First-principles data

optB88-vdW run on Ni2Cu3(0 0 1) [#71], 18.6 Å thick film (remark: doubtful) finished: density of states within about 0.2 eV of the Fermi level = 0.772 states/eV per atom